r2SCAN+rVV10 run on H-terminated Si(001)-(2×1), band of the twist of BH2 bonded to two Ge (one mode per cell) at the reacting site after the step BH3(g) + H* → BH2* + H2(g) (at a surface Ge atom next to Ge), A_cell = 2.4 nm² (remark: the product may have lower forms) finished: band position (harmonic approximation) = 682 cm^-1, vibrational wavenumber in the harmonic approximation with hydrogen exchanged for deuterium = 493 cm^-1